Computed values

- (1 1 0) monoclinic Co₂GeP surface (P2₁/c), spin-paired calculation: r²SCAN specific surface energy 1.84 J m-2
- orthorhombic Hf-Ga compound Hf₃Ga₅ (Cmcm): r²SCAN net magnetization 0.00 μB/atom
- orthorhombic nickel germanide Ni₂Ge (Pnma): r²SCAN V/N 11.6 A^3/atom
- hexagonal magnesium chromium oxide Mg₂Cr₃O₈ (P6₃mc): r2SCAN, for one domain at 0 K absolute value of the piezoelectric charge constant d_33 along the c axis 3.0 pC/N
- trigonal titanium tantalum telluride TiTaTe₄ (P3̄m1), double counting: fixed, bands: r2scan, kelvin: 600: r2SCAN+DMFT at 600 K with a fixed double counting, paramagnetic E_g (DMFT, paramagnetic) 0.0 eV, DMFT mass renormalization 1.10, linear specific-heat coefficient γ (DMFT, per f.u.) 9.3 mJ/(mol K²), largest long-time local moment (z component, paramagnetic DMFT) 0.10 Bohr magnetons, largest equal-time local moment along one axis in DMFT 1.47 Bohr magnetons
- hexagonal Te₂Se (P6₃mc): a photovoltaic cell's simulation (drift-diffusion, with HSE06's gap and AMSET on r2SCAN's bands) PCE under a 520 nm laser 2.64 %, J–V curve fill factor at a laser wavelength of 520 nm 46 %, short-circuit responsivity under a 520 nm laser 419 mA/W, open-circuit voltage (V_OC) at a laser wavelength of 520 nm 0.14 V
- Fe5Ge2 (C2/m): r²SCAN bulk elastic modulus 144 GPa
- orthorhombic lutetium ruthenium germanide LuRuGe₂ (Pbam): r²SCAN V/N 17.1 A^3/atom
- monoclinic calcium carbide Ca₂C₃ (C2/m): r2SCAN+rVV10 shear modulus μ 46 GPa, elastic modulus 117 GPa
- hexagonal dysprosium iron gallium germanide DyFe₆GaGe₅ (P6̄m2): r²SCAN V/N 14.3 A^3/atom
- Y4Ni3C5 (C2/m), (111) surface, no spin: r²SCAN WF 2.80 eV
- hexagonal Tc-Ru compound TcRu₃ (P6₃/mmc): r²SCAN V/N 13.6 A^3/atom